Computed values

When an O atom (neighbours Zn at 1.82 Å (which has 3 O), Ga at 1.88 Å (4 O), Zn at 1.90 Å (4 O); 2.99 Å from the defect) at an O vacancy (charge 0; the missing O was bonded to 2 Ga and 1 Zn; nearest metals Ga at 1.6 Å, Ga at 1.7 Å, Zn at 2.6 Å, Ga at 3.3 Å and Zn at 3.5 Å) in underdense amorphous InGaZnO₄ of density 5.24 g/cm³ (broadening width 1 eV, energies corrected to reproduce the experimental peak in ZnO) is calculated with r2SCAN with a full core hole (remark: not checked against measurements; a learned potential made the glass), the maximum cross-section σ_max of the 1st of 3 O K-edge absorption peaks is 1.00 Mb, the σ_peak (O K-edge, 2nd of 3 peaks) is 1.02 Mb and the O K-edge XANES peak cross-section (peak 3 of 3) is 0.47 Mb.
We ran r2SCAN on r2SCAN+rVV10 geometries on a surface O atom (bonded to 3 Al; accepting an H bond from O; 3.0 Å below the adsorbate-free surface's top heavy atom) beside intact adsorbed SiF4 on amorphous Al2O3 with 7.2 OH per nm² (coverage 0.90 per nm²) (remark: one small patch, and a learned potential made the glass; the surface is metastable, as it has a lower form; a bond of the surface opens) and found that its Bader charge on O in the ground state is -1.63 e and its Bader charge on O in the core-hole state, including the charge of the hole is -0.93 e.
We ran r2SCAN+rVV10//rev-vdW-DF2 on the elementary step *Al(CH₃CH(CH₂)CH₃)2F → *Al(CH₃CH(CH₂)CH₃)F + *CH₃CH(CH₂)CH₃ over the Al–Co-terminated CoAl (110) facet (remark: the same calculation in rev-vdW-DF2 missed its lab check; an earlier saddle may be higher; no saddle was found on the path; the slab's lower magnetic state isn't used; the top lies below the separated reactants or products) and found that its energy of the highest point on the proposed path relative to the adsorbed reactant is -0.10 eV and its E_max(proposed path) − E(gas-phase reactant) is -2.34 eV.
We ran r2SCAN ΔSCF on r2SCAN+rVV10 geometries on a surface Si atom (bonded to 3 C, and to Hf of the adsorbate; 0.2 Å above the adsorbate-free surface's top heavy atom) beside the adsorbed product of the step Si-H* + Hf(NMe2)4 → Si-Hf(NMe2)3* + HNMe2 on H-terminated 4H-SiC(0001) (one H per surface Si) (adsorbed at an areal density of 1.02/nm²) (remark: its lab check passed, but had no case like this; the product may have lower forms) and found that its Si 2p3/2 XPS binding energy referred to the vacuum level of the surface before adsorption and calibrated to a single measured peak is 104.75 eV, its Si 2p3/2 binding energy shift relative to the substrate peak is -0.88 eV, its Si 2p3/2 CLS in the initial-state approximation, relative to the substrate peak is -0.68 eV and its final-state (screening) contribution to the Si 2p3/2 binding energy shift from the substrate line is -0.20 eV.
We ran r2SCAN+rVV10 on InMe3 adsorbed on amorphous HfO2 with 6.7 OH per nm² (molecularly adsorbed at 0.84 per nm²) (remark: one small patch, and a learned potential made the glass) and found that its length of the shortest adsorbate-to-surface In-O bond is 2.35 Å and its largest In-C bond length change upon adsorption is 0.050 Å.
When a C atom (bonded to H, 2 C and Ru, and to Ru of the surface) of intact adsorbed RuCp2 on Ru(0001)-p(2×2)-O (θ = 1/4, hcp sites) (adsorbed at an areal density of 0.99/nm²) is calculated with r2SCAN+rVV10, the r(C-H) is 1.14 Å, the bond distance R(C–C) is 1.45 Å, the r(C-Ru) is 2.17 Å, the C–Ru bond length to the surface is 2.37 Å and the vertical offset Δz from the highest non-H atom of the pre-adsorption surface is 1.2 Å.
We ran ωB97M-V/SMD//B3LYP-D4 on the third intermediate in the aqueous cleavage of the Ge-O bond of GeCl3-OGeH3 (a cluster model of GeO2) by HF2⁻ (3 further explicit waters, etchant at 1 mol/L, associative path; at this point: adduct) and found that its Wiberg bond order (WBO) of the germanium–oxygen bond to the leaving group is 0.43, its net atomic charge of the germanium centre from intrinsic atomic orbitals is 1.33 e, its IAO partial charge of the leaving oxygen atom is -0.77 e and its new-bond Ge–F Wiberg index is 0.48.
When adsorbed CF₃CH₂OH on alpha-cristobalite SiO₂(101), 4.9 single SiOH/nm² (molecularly adsorbed at 0.61 per nm²) is calculated with HSE06-D3//r2SCAN+rVV10 (remark: the same calculation in r2SCAN+rVV10 missed its lab check), the adsorbate binding energy Eb (more negative = stronger binding) is -0.71 eV.
We ran rev-vdW-DF2 on self-diffusion in bulk Rh (remark: the same calculation in r2SCAN missed its lab check) and found that its overall diffusion activation energy (migration plus any defect formation) is 3.81 eV.
We ran HSE06 on r2SCAN+rVV10 geometries on wurtzite Ga0.75Sc0.25N with Gd on 16.7% of the cation sites (stress-free, one quasi-random Ga28Sc12Gd8N48 cell, uniform polarization reversal through the layered hexagonal structure) (remark: not checked against measurements) and found that its ferroelectric switching barrier is 187.9 meV per formula unit.
We ran r2SCAN+rVV10 on a single Mo adatom at an Zn-substituted close-packed step of Mo(110), with every second edge atom replaced by Zn (remark: this method missed its lab check on barriers; the adatom is metastable, as it's lower once it enters or rearranges the surface; the slab's magnetism may be an artefact; the added element's arrangement is assumed) and found that its diffusion barrier for hops on the terrace above the step is 0.584 eV, its migration barrier along the step bottom, by hopping is 0.701 eV, its step-edge crossing barrier for a downward hop, referenced to the adatom at the upper edge is 1.985 eV, its ΔEES for the hopping mechanism, ETS(descent) − ETS(terrace) is 1.911 eV, its Ea for step descent by exchange (initial state at the upper step edge) is 0.524 eV and its excess energy of the exchange-descent transition state over the terrace-diffusion transition state is 0.450 eV.
When atomic chlorine adsorbate on unpassivated AlN(101̄0) (areal density of adsorbates: 1.08 nm⁻²) is calculated with rev-vdW-DF2//r2SCAN+rVV10 (remark: not checked against measurements), the adsorbate binding energy Eb (more negative = stronger binding) is -3.02 eV and the adsorption energy relative to ½ Cl₂ is -1.60 eV.
When a Ga atom (bonded to 5 O; 3.65 Å from the defect) at interstitial H (charge +1; as a hydroxyl; nearest metals Ga at 2.5 Å, Zn at 2.6 Å, In at 2.7 Å, Zn at 2.8 Å and In at 3.0 Å) in amorphous oxide with a metal composition of In:Ga:Zn = 2:1:1 is calculated with HSE06 on r2SCAN geometries (remark: such values missed their lab check; a learned potential made the glass; includes a lasting rearrangement of the glass), the ⁷¹Ga QCC (C_Q) is 21.4 MHz.
When the recoil ejection of NH2 from the surface of rearranged amorphous Si₃N₄ with NH₂ and NH groups (surface-normal impulse toward the vacuum on all of NH₂, linked to the slab by 1 N–Si bond, its N located 0.75 Å below the uppermost atom, 1.16 nm² cell at 0 K) is calculated with DFT (r2SCAN) (remark: a learned potential made the glass; on a coarse k-mesh that may miss the band edges), the calculated slab band gap before the recoil is 4.21 eV.
When the reaction Zn* + 2 F* + Zn(C2H5)2(g) → Zn vacancy + 2 ZnF(C2H5)(g) at a top Zn atom (originally bonded to 4 F and 1 O) on fluorinated ZnO(101̄0) in the wurtzite structure, 11.9×10¹⁴ F/cm² (A = 1.34 nm² per surface cell) is calculated with r2SCAN+rVV10 (remark: this method missed its lab check on which materials etch; the surface is metastable, as it has a lower form), the overall reaction energy per atom removed is 2.16 eV.
We ran DFT (r2SCAN) on W2N in I41/amd and found that its ⟨q_Bader⟩ (W) is 0.84 e and its ⟨q_Bader⟩ (N) is -1.68 e.